Simulation summary

compound & space group & theory & B$_0$ [GPa] \\
\hline
Al$_2$SSe$_2$ & C2/m, No. 12 & r²SCAN+rVV10 & 33 \\